First-principles data

crystal & space group & system & functional & result \\
\hline
cubic CaSiO3 perovskite & Pm-3m & Rh substituting for Ca, 1 in 8 & r2SCAN+SOC & total magnetization of the cell 2.981 μ_B; maximum local spin moment 2.404 μ_B; maximum magnitude of the site-projected orbital moment 0.299 μ_B \\
tetragonal BaPRu (101) & P4/nmm, #129 & 7.4 Å film & PBEsol & surface energy γ 0.98 J m⁻² \\
rhombohedral Cd$_3$Te$_7$Zn$_4$ & R3m, #160 & - & PBEsol & calculated widest band gap in the vicinity of the Fermi level 0.746 eV; calculated gap between the highest occupied and lowest unoccupied levels 0.746 eV \\
hexagonal CoInSc$_3$ (10$\bar{1}$0) & P6$_3$/mmc, #194 & 17.7 Å film & GAM & work function Φ 3.23 eV \\